Calculated properties

Co on the Ru site at the Σ3 (111)[1$\bar{1}$0] symmetric tilt grain boundary of CsCl-type RuAl, 3.24 solutes per nm² of boundary by PBEsol + Landauer transport (remark: the same calculation in r2SCAN missed its lab check on pure metals' clean boundaries; the functionals differ widely on the added resistance; what a magnetic solute adds depends strongly on the functional; the functionals differ on the solute's moment; may not be converged; its magnetic state is unsure) => spin-up specific resistance 2.41 fΩ m², RA_↓ 2.41 fΩ m²